DFT results

One impact of a neutral 25 eV Xe atom on initially bare Si(100), with buckled dimers (p(2×2)), after adding 13.5 F per nm² (incident along the normal, aimed at a point 0.1 Å from the highest Si atom, on a line that passes 1.30 Å from F 0.8 Å above the top and 1.50 Å from F 0.6 Å above the top, slab at 0 K, at the moment of the greatest force on the projectile) was studied in r²SCAN molecular dynamics (remark: one trajectory, not a mean), where its total force on the impinging particle equals 21.9 eV/Å, its projectile distance to the closest silicon atom equals 1.96 Å and its E_kin of the projectile equals 10.09 eV.
Within r²SCAN molecular dynamics, one impact of a neutral 50 eV Ar atom on Mo(110), with half a layer of O in threefold hollows (2×1) (incident along the normal, aimed at a point 0.1 Å from the highest atom, which is O, on a line that passes 0.10 Å from O 1.1 Å above the top and 1.65 Å from Mo at the top, slab at 0 K, at the moment of the greatest force on the projectile) (remark: one trajectory, not a mean) is found to have a total force on the impinging particle of 47.3 eV/Å, a projectile distance to the closest oxygen atom of 1.21 Å, a projectile depth d below the host's uppermost atom (d < 0 above it) of -1.99 Å and an E_kin of the projectile of 23.09 eV.